Calculated properties

## TlGaSSe in P63mc, +2.4% uniaxial strain along [11-20]
r2SCAN+D3(BJ) results
energy relative to the unstrained cell: 2.911 meV/atom
uniaxial stress, positive in tension: 1.559 GPa

## ordered CuAl₀.₅In₀.₅O₂ in No. 166
GGA-PBEsol results
remark: doubtful: two programs disagree under PBEsol
hole mass (harmonic mean over directions): 2.230 m_e

## Al2W2O7 in C2/m, at 2.5 GPa
r²SCAN results
longest distance from Al to its first shell of neighbours: 1.837 Å
change in volume: -1.566 %

## Mn₃CdO₄ in No. 47
MVS results
remark: not the ground state
density of states within about 0.2 eV of the Fermi level: 0.120 states/eV per atom
spin polarisation near the Fermi level: 100 %
largest spin moment on one atom: 4.577 μB